Crystal & System & Functional & Remark & Result \\
\hline
3-layer stack of InSe in AbbA BccB AbbA stacking & sites lettered from the bottom, anions in capitals, doped by two symmetric gates, carriers at 300 K, atoms held fixed & rev-vdW-DF2 & not checked against measurements & share of the carriers on layer 1 from the bottom with 1×10¹³ electrons per cm² 0.32; share of the carriers on layer 2 from the bottom with 1×10¹³ electrons per cm² 0.37; share of the carriers on layer 3 from the bottom with 1×10¹³ electrons per cm² 0.32; share of the carriers on layer 1 from the bottom with 3×10¹³ electrons per cm² 0.32; share of the carriers on layer 2 from the bottom with 3×10¹³ electrons per cm² 0.35; share of the carriers on layer 3 from the bottom with 3×10¹³ electrons per cm² 0.32 \\
pair of neutral F and Ar atoms in vacuum & lowest electronic state found, head-on collision, by centre-of-mass energy & scalar-relativistic r2SCAN & not checked against measurements & distance of closest approach (at 1 eV) 1.772 Å; distance of closest approach (at 3 eV) 1.557 Å; distance of closest approach (at 10 eV) 1.265 Å; distance of closest approach (at 30 eV) 1.000 Å; distance of closest approach (at 100 eV) 0.764 Å; distance of closest approach (at 300 eV) 0.571 Å \\